Simulation summary

HSE06 ΔSCF on r2SCAN+rVV10 geometries run on bare hexagonal La2O3(0001) surface, C atom (bonded to O and Mo, and to O of the surface) of intact adsorbed Mo(CO)6, coverage 0.83 per nm² (remark: not checked against measurements; a bond of the surface opens; a little less sure, as it converged slowly) finished: core-electron binding-energy shift of C 1s relative to C bonded to O and Mo in molybdenum hexacarbonyl vapour = -2.19 eV
HSE06 ΔSCF on r2SCAN+rVV10 geometries run on α-cristobalite SiO2(101) with 4.9 single silanols per nm², C atom (in CHFeO2; bonded to H and 2 O) of the adsorbed product of the step O-Fe(C5H5)* + HCOOH → O-Fe(O2CH)* + CpH (earlier: FeCp2 binds at O-H and loses Cp as CpH), coverage 0.61 per nm² (remark: not checked against measurements; the product may have lower forms; less sure, as electrons probably drifted into a level that the hole pulls down) finished: ΔBE(C 1s) vs. C bonded to H and 2 O in HCOOH(g) = -1.19 eV
HSE06 ΔSCF on r2SCAN+rVV10 geometries run on Si(100)-(2×1):H,OH with one of each on every dimer and all OH along the same edge of the row, C atom (bonded to 3 H and O; one of 4 alike) of intact adsorbed Ti(OMe)4, coverage 0.85 per nm² (remark: not checked against measurements; the surface is metastable, as it has a lower form; at best metastable, as a reacted form is lower) finished: core-level C 1s binding-energy shift (relative to C bonded to 3 H and O in gaseous Ti(OMe)4) = -0.89 eV
PBEsol ΔSCF on r2SCAN+rVV10 geometries run on hydroxyl-terminated α-Al2O3(0001) at a bridging OH coverage of 15.3 nm⁻², C atom (in a molecule with no bond to the surface; bonded to 3 H and N; one of 4 alike) of intact adsorbed SiMe2(NMe2)2, coverage 0.73 per nm² (remark: not checked against measurements) finished: C 1s XPS chemical shift vs. C bonded to 3 H and one N in gas-phase BDMADMS = -0.82 eV
r2SCAN ΔSCF on r2SCAN+rVV10 geometries run on bare anatase-phase TiO2 (101) substrate, C atom (bonded to 3 H and O) of intact adsorbed SiMe3(OMe), coverage 0.86 per nm² (remark: not checked against measurements) finished: core-level C 1s binding-energy shift relative to C bonded to 3 H and O in gaseous SiMe3(OMe) = -0.15 eV, initial-state part of the C 1s shift (relative to C bonded to 3 H and O in gaseous SiMe3(OMe)) = 1.18 eV, final-state (screening) part of the C 1s shift (relative to C bonded to 3 H and O in gaseous SiMe3(OMe)) = -1.33 eV
r2SCAN ΔSCF on r2SCAN+rVV10 geometries run on hydroxylated (-111) surface of monoclinic HfO2 with 2.3 terminal and 2.3 bridging OH groups per nm², C atom (in C9H24HfN3; bonded to 3 H and N; one of 3 alike) of the adsorbed product of the step O-H* + Hf(NEtMe)4 → O-Hf(NEtMe)3* + HNEtMe, coverage 0.76 per nm² (remark: not checked against measurements; the product may have lower forms) finished: C 1s CLS referenced to C bonded to 3 H and N in free Hf(NMeEt)4, average of 4 like atoms = -0.11 eV, initial-state part of the C 1s shift relative to C bonded to 3 H and N in gaseous Hf(NEtMe)4, a mean over 4 such atoms = 0.62 eV, C 1s core-level shift, final-state (screening) term, referenced to the average over 4 C bound to 3 H and N in gaseous TEMAH = -0.73 eV
HSE06 ΔSCF on r2SCAN+rVV10 geometries run on β-Si3N4(0001) with 6.0 OH and 6.0 NH per nm², C atom (in C11H24HfN3; bonded to 3 H and N; one of 6 alike) of reacted HfCp(NMe2)3 (turned into C11H24HfN3 (with H from the slab, on O)), coverage 0.67 per nm² (remark: not checked against measurements; the surface is metastable, as it has a lower form; other products may be lower) finished: C 1s BE shift with respect to C attached to 3 H and one N in the free CpHf(NMe2)3 molecule = -0.05 eV
PBEsol ΔSCF on r2SCAN+rVV10 geometries run on pristine wurtzite ZnO(10-10), C atom (in C2H6N; bonded to 3 H and N; one of 2 alike) of the adsorbed product of the step ZrCp(NMe2)3 → Zr(C5H5)(NMe2)2* + NMe2*, coverage 0.75 per nm² (remark: not checked against measurements; the product may have lower forms) finished: C 1s BE shift vs. C bonded to 3 H and N in ZrCp(NMe2)3(g) = -0.70 eV
RPBE ΔSCF on r2SCAN+rVV10 geometries run on Ir(111), with a quarter layer of O in fcc hollows (2×2), C atom (bonded to O and Co; one of 4 alike) of intact adsorbed dicobalt hexacarbonyl tert-butylacetylene, coverage 0.98 per nm² (remark: not checked against measurements; at best metastable, as a reacted form is lower; a charge-transfer final state, so the main line may lie higher) finished: core-level C 1s binding-energy shift (relative to C bonded to O and Co in gaseous CCTBA, a mean over 6 such atoms, after adding the adsorbate-free surface's work function) = -1.18 eV
r2SCAN ΔSCF on r2SCAN+rVV10 geometries run on bare (110) face of RuAl, C atom (bonded to 3 C, and to Ru of the surface) of intact adsorbed (2,4-dimethylpentadienyl)(ethylcyclopentadienyl)ruthenium, coverage 1.00 per nm² (remark: not checked against measurements; partly dissociated, with a bond stretched by over 18%) finished: core-level C 1s binding-energy shift (relative to C bonded to 3 C and Ru in gaseous Ru(EtCp)(dmpd), 1.43, 1.43, 1.51 and 2.15 Å from its heavy neighbours, after adding the adsorbate-free surface's work function) = -0.78 eV, initial-state part of the C 1s shift (relative to C bonded to 3 C and Ru in gaseous Ru(EtCp)(dmpd), 1.43, 1.43, 1.51 and 2.15 Å from its heavy neighbours, after adding the adsorbate-free surface's work function) = 1.36 eV, final-state (screening) part of the C 1s shift (relative to C bonded to 3 C and Ru in gaseous Ru(EtCp)(dmpd), 1.43, 1.43, 1.51 and 2.15 Å from its heavy neighbours, after adding the adsorbate-free surface's work function) = -2.14 eV
PBEsol ΔSCF on r2SCAN+rVV10 geometries run on bare (100) face of TiN, C atom (in CH3; bonded to 3 H, and to Ti of the surface; one of 2 alike) of the adsorbed product of the step AlMe2* → AlMe* + Me* (earlier: AlMe3 monomer dissociates at its bond to Me), coverage 0.86 per nm² (remark: not checked against measurements; the program warned about the relaxation's electronic state; the product may have lower forms) finished: ΔBE(C 1s) vs. C bonded to 3 H and Al in AlMe3(g) (adsorbate-free surface work function added) = -3.77 eV
r2SCAN ΔSCF on r2SCAN+rVV10 geometries run on AlN(10-10), with one NH2 on each top Al and one H on each top N, C atom (in C2H5Zn; bonded to 3 H and C) of the adsorbed product of the step N-H* + ZnEt2 → N-ZnEt* + C2H6, coverage 1.08 per nm² (remark: not checked against measurements; the product may have lower forms) finished: shift in C 1s core-electron binding energy from that of C bonded to 3 H and C in gas-phase ZnEt2 = -1.19 eV, initial-state part of the C 1s shift (relative to C bonded to 3 H and C in gaseous ZnEt2) = -0.18 eV, relaxation (final-state) contribution to the C 1s core-level shift relative to C bonded to 3 H and C in gaseous Zn(C2H5)2 = -1.01 eV
r2SCAN ΔSCF on r2SCAN+rVV10 geometries run on 0.25 ML O(fcc)/Pt(111)-(2×2), C atom (in C5H5Ru; bonded to H, 2 C and Ru; one of 5 alike) of the adsorbed product of the step RuCp2 → Ru(C5H5)* + C5H5*, coverage 0.94 per nm² (remark: not checked against measurements; the program warned about the relaxation's electronic state; the product may have lower forms) finished: C 1s CLS (reference: C bonded to H, 2 C and Ru in RuCp2 gas, adsorbate-free surface WF added) = 0.31 eV, initial-state part of the C 1s shift (relative to C bonded to H, 2 C and Ru in gaseous RuCp2, after adding the adsorbate-free surface's work function) = 2.38 eV, final-state (screening) part of the C 1s shift (relative to C bonded to H, 2 C and Ru in gaseous RuCp2, after adding the adsorbate-free surface's work function) = -2.07 eV
PBEsol ΔSCF on r2SCAN+rVV10 geometries run on bare Ru(0001), C atom (bonded to 2 H and 2 C) of intact adsorbed Si(nPr)(OMe)3, coverage 0.63 per nm² (remark: not checked against measurements) finished: core-level C 1s binding-energy shift (relative to C bonded to 2 H and 2 C in gaseous Si(nPr)(OMe)3, after adding the adsorbate-free surface's work function) = -0.68 eV
r2SCAN ΔSCF on r2SCAN+rVV10 geometries run on hydroxylated rutile SnO2(110), 4.7 OH_t and 4.7 OH_b per nm², C atom (in CH4GaO; bonded to 3 H and Ga) of the adsorbed product of the step O-GaMe2* + H2O → O-GaMe(OH)* + CH4 (earlier: GaMe3 binds at O-H and loses Me as CH4), coverage 0.78 per nm² (remark: not checked against measurements; the product may have lower forms) finished: C 1s core-level shift (CLS) referenced to C with 3 H and one Ga as bonded neighbors in the free TMGa molecule = -0.23 eV, ΔE_i of the C 1s level w.r.t. C bonded to 3 H and Ga in gaseous GaMe3 = 0.71 eV, final-state (screening) contribution to the C 1s core-level shift relative to C bonded to 3 H and Ga in gaseous GaMe3 = -0.94 eV
r2SCAN ΔSCF on HSE06 geometries run on SiO2 on the {0001} faces of 4H-SiC, C atom (bonded to 1 B at 1.64 Å and 3 Si at 1.90 to 1.91 Å; bonded to the added B; 1.3 Å into the 4H-SiC from the interface at the Si face (0001) of 4H-SiC) at a Si dangling bond (backed by three C) with B in place of the Si (charge 0; 1.2 Å into the 4H-SiC from the interface at the Si face (0001) of 4H-SiC) in a stack (remark: atoms' shifts narrowly missed their lab check; one small model of the interface) finished: C 1s core-level shift relative to the mean binding energy inside defect-free 4H-SiC = 0.18 eV
r2SCAN ΔSCF on r2SCAN+rVV10 geometries run on clean (111) surface of palladium, C atom (bonded to H and 2 C, and to Pd of the surface) of intact adsorbed hexafluoroacetylacetone (enol), coverage 0.95 per nm² (remark: not checked against measurements) finished: core-level C 1s binding-energy shift (relative to C bonded to H and 2 C in gaseous Hhfac, after adding the adsorbate-free surface's work function) = -2.23 eV, initial-state part of the C 1s shift (relative to C bonded to H and 2 C in gaseous Hhfac, after adding the adsorbate-free surface's work function) = 0.91 eV, final-state (screening) part of the C 1s shift (relative to C bonded to H and 2 C in gaseous Hhfac, after adding the adsorbate-free surface's work function) = -3.14 eV
PBEsol ΔSCF on r2SCAN+rVV10 geometries run on clean (110) surface of molybdenum, C atom (bonded to H and 2 C, and to Mo of the surface; C-C 1.47 Å, C-surface Mo 2.25 Å; one of 2 alike) of intact adsorbed (benzene)(1,3-cyclohexadiene)ruthenium, coverage 0.89 per nm² (remark: not checked against measurements; partly dissociated, with a bond stretched by over 18%) finished: core-level C 1s binding-energy shift (relative to C bonded to H, 2 C and Ru in gaseous Ru(C6H6)(chd), a mean over 6 such atoms, after adding the adsorbate-free surface's work function) = -1.76 eV
PBEsol ΔSCF on r2SCAN+rVV10 geometries run on OH/H2O-terminated GaN(0001) (3:1, one adsorbate on each top Ga atom), C atom (in C5HF6O2, which has no bond to the surface; bonded to O and 2 C; one of 2 alike) of reacted hexafluoroacetylacetone (enol) (split into C5HF6O2 (with no bond to the surface) and H (on O)), coverage 0.95 per nm² (remark: not checked against measurements; the slab has an unscreened polarization field; the surface is metastable, as it has a lower form; other products may be lower; less sure, as electrons probably drifted into a level that the hole pulls down) finished: core-level C 1s binding-energy shift (relative to C bonded to O and 2 C in gaseous Hhfac, a mean over 2 such atoms) = -2.24 eV
PBEsol ΔSCF on r2SCAN+rVV10 geometries run on bare NiSi (010) substrate (Pnma axes, b < a, c), C atom (bonded to H and 2 C, and to Si of the surface) of intact adsorbed RuCp2, coverage 0.89 per nm² (remark: not checked against measurements; the thin slab distorts; the surface is metastable, as it has a lower form; partly dissociated, with a bond stretched by over 18%) finished: C 1s CLS (reference: C bonded to H, 2 C and Ru in RuCp2 gas, adsorbate-free surface WF added) = -1.09 eV
r2SCAN ΔSCF on r2SCAN+rVV10 geometries run on clean (110) surface of tantalum, C atom (in C8H13Pt; bonded to 3 H and Pt) of reacted Pt(MeCp)Me3 (split into C8H13Pt (on Ta) and CH3 (on Ta)), coverage 0.81 per nm² (remark: not checked against measurements; other products may be lower) finished: C 1s XPS chemical shift vs. C bonded to 3 H and Pt in gas-phase (MeCp)PtMe3 (adsorbate-free surface work function added) = -1.11 eV, initial-state part of the C 1s shift (relative to C bonded to 3 H and Pt in gaseous Pt(MeCp)Me3, after adding the adsorbate-free surface's work function) = 0.98 eV, final-state (screening) part of the C 1s shift (relative to C bonded to 3 H and Pt in gaseous Pt(MeCp)Me3, after adding the adsorbate-free surface's work function) = -2.09 eV
r2SCAN ΔSCF run on InP, oxygen–carbon defect pair (O_P–C_P), charge 0, atom: C with 4 In at 2.18 to 2.26 Å, part of the defect (remark: such values missed their lab check; one k-point can split like atoms by about 0.3 eV) finished: C 1s core-level shift with respect to C_P in the -1 charge state = 0.39 eV, initial-state term of ΔE_B(C 1s) (reference: C on the P site, defect charge -1) = 0.39 eV, core-hole screening contribution to the C 1s binding-energy shift with respect to substitutional C_P with charge -1 = 0.00 eV
r2SCAN ΔSCF on r2SCAN+rVV10 geometries run on clean (110) surface of tungsten, C atom (in C8H24N4Ta; bonded to 3 H and N; C-N 1.47 Å; one of 6 alike) of reacted Ta(NMe2)5 (split into C8H24N4Ta (on W) and C2H6N (on W)), coverage 0.88 per nm² (remark: not checked against measurements; other products may be lower) finished: C 1s XPS chemical shift vs. C bonded to 3 H and N in gas-phase Ta[N(CH3)2]5 (adsorbate-free surface work function added) = -0.44 eV
RPBE ΔSCF on r2SCAN+rVV10 geometries run on clean (111) surface of aluminum, C atom (in CH3; bonded to 3 H, and to Al of the surface) of the adsorbed product of the step GaMe3 → GaMe2* + Me*, coverage 0.91 per nm² (remark: not checked against measurements; the product may have lower forms) finished: ΔBE(C 1s) vs. C bonded to 3 H and Ga in GaMe3(g) (adsorbate-free surface work function added) = -2.45 eV
r2SCAN ΔSCF on r2SCAN+rVV10 geometries run on hydroxylated MgO(111), with 13.1 bridging OH per nm², C atom (bonded to 3 H and N; C-N 1.45 Å; one of 6 alike) of intact adsorbed Hf(NMe2)4, coverage 1.09 per nm² (remark: not checked against measurements) finished: core-level shift of C 1s, referenced to C bonded to 3 H and N in isolated Hf(NMe2)4, mean of 8 such atoms = -1.86 eV, initial-state effect on the C 1s CLBE shift, referenced to C bonded to 3 H and N in Hf(NMe2)4 vapor, mean over 8 such atoms = -0.89 eV, C 1s CLS final-state contribution (ref. C bonded to 3 H and N, gaseous Hf(NMe2)4, mean over 8 such atoms) = -0.97 eV
PBEsol ΔSCF on r2SCAN+rVV10 geometries run on TaN(100) (cubic, clean, distorted), C atom (bonded to 3 H and Al) of intact adsorbed AlMe2(OiPr), coverage 0.65 per nm² (remark: not checked against measurements; the thin slab distorts; the surface is metastable, as it has a lower form; the slab is probably too thin, so it may be 0.4 eV off; the hole is probably overscreened in this small cell) finished: C 1s CLS (reference: C bonded to 3 H and Al in gas-phase Al(CH3)2(OiPr), work function φ of the adsorbate-free surface added) = -1.47 eV
HSE06 ΔSCF on r2SCAN+rVV10 geometries run on bare GaAs(110), C atom (in C6H18HfN3; bonded to 3 H and N; one of 6 alike) of the adsorbed product of the step Hf(NMe2)4 → Hf(NMe2)3* + NMe2*, coverage 0.74 per nm² (remark: not checked against measurements; the product may have lower forms) finished: core-level shift of C 1s, referenced to C bonded to 3 H and N in isolated Hf(NMe2)4, mean of 8 such atoms = -0.30 eV
HSE06 ΔSCF on r2SCAN geometries run on 4H-SiC, phosphorus–beryllium defect pair (P_Si–Be_Si), 4H polytype, charge -1, on the Si site with 4 C at 1.88 to 1.89 Å and the Si site with 4 C at 1.89 to 1.90 Å, atom: C with 1 P at 1.76 Å, 2 Si at 1.87 Å and 1 Be at 1.97 Å, 1.8 Å from the defect (remark: such values missed their lab check) finished: C 1s binding energy shift with respect to the corresponding site in the pristine bulk = -0.53 eV, C 1s BE shift referenced to the mean over C sites in the pristine host = -0.55 eV
r2SCAN ΔSCF on r2SCAN+rVV10 geometries run on adsorbate-free Ge(100) with buckled Ge-Ge dimers in a p(2×2) arrangement, C atom (bonded to 3 H and S) of intact adsorbed MeSH, coverage 0.78 per nm² (remark: not checked against measurements; less sure, as electrons probably drifted into a level that the hole pulls down) finished: core-level C 1s binding-energy shift (relative to C bonded to 3 H and S in gaseous MeSH) = -1.07 eV, final-state (screening) part of the C 1s shift (relative to C bonded to 3 H and S in gaseous MeSH) = -2.35 eV
PBEsol ΔSCF on r2SCAN+rVV10 geometries run on clean (0001) surface of cobalt, C atom (in C2H5Zn; bonded to 3 H and C) of the adsorbed product of the step ZnEt2 → ZnEt* + Et*, coverage 1.19 per nm² (remark: not checked against measurements; the product may have lower forms; the hole is probably overscreened in this small cell; a charge-transfer final state, so the main line may lie higher) finished: C 1s core-level shift vs. C bonded to 3 H and C in gaseous DEZ (adsorbate-free surface work function added) = -0.82 eV
PBEsol ΔSCF on r2SCAN+rVV10 geometries run on hydroxylated (010) surface of β-Ga2O3 with OH densities of 5.8 nm⁻² (terminal) and 5.8 nm⁻² (bridging), C atom (in C8H26HfN4; bonded to 3 H and N; one of 8 alike) of reacted Hf(NMe2)4 (turned into C8H26HfN4 (with H2 from the slab, on O)), coverage 0.73 per nm² (remark: not checked against measurements; other products may be lower) finished: core-level shift of C 1s, referenced to C bonded to 3 H and N in isolated Hf(NMe2)4, mean of 8 such atoms = -0.13 eV
RPBE ΔSCF on r2SCAN+rVV10 geometries run on clean (111) surface of copper, C atom (bonded to 3 H and C; one of 2 alike) of intact adsorbed SiH3(NEt2), coverage 1.14 per nm² (remark: not checked against measurements; the hole is probably overscreened in this small cell) finished: core-level C 1s binding-energy shift (relative to C bonded to 3 H and C in gaseous SiH3(NEt2), after adding the adsorbate-free surface's work function) = -0.96 eV